Computed values

r²SCAN+rVV10 gives C7H6Cl2N2O (P21/c) a number of 2p electrons per carbon atom in filled states of 2.6, an occupied C 2p band center relative to the valence band maximum of -4.65 eV, a number of 1s electrons per hydrogen atom in filled states of 0.6, an occupied H 1s band center relative to the valence band maximum of -5.99 eV, a number of 2p electrons per oxygen atom in filled states of 4.7 and an occupied O 2p band center relative to the valence band maximum of -2.82 eV.
r²SCAN+U predicts that Ag$_4$MgMo$_2$Te$_8$O$_{24}$ (P1) has a number of 4d electrons per silver atom in filled states of 9.9, an occupied Ag 4d band center relative to the valence band maximum of -2.08 eV, a number of 4d electrons per molybdenum atom in filled states of 3.5, an occupied Mo 4d band center relative to the valence band maximum of -4.57 eV, a number of 5s electrons per tellurium atom in filled states of 1.4 and an occupied Te 5s band center relative to the valence band maximum of -8.98 eV.
r²SCAN gives EuCrO4(OH) (P21/c) a number of 2p electrons per oxygen atom in filled states of 4.7, an occupied O 2p band center relative to the valence band maximum of -2.20 eV, a number of 1s electrons per hydrogen atom in filled states of 0.3 and an occupied H 1s band center relative to the valence band maximum of -5.08 eV.
r²SCAN+rVV10 gives monoclinic Cl₆K₃Ru (#14) a number of 3p electrons per potassium atom in filled states of 6.0, an occupied K 3p band center relative to the valence band maximum of -13.05 eV, a number of 4d electrons per ruthenium atom in filled states of 6.5, an occupied Ru 4d band center relative to the valence band maximum of -2.38 eV, a number of 3p electrons per chlorine atom in filled states of 5.6 and an occupied Cl 3p band center relative to the valence band maximum of -3.15 eV.